CdHg2S3 [I-4m2], neutral Cd vacancy, 30-atom cell, from the pure elements
functional: PET-OMat-S (machine-learned potential)
defect formation energy: 3.5 eV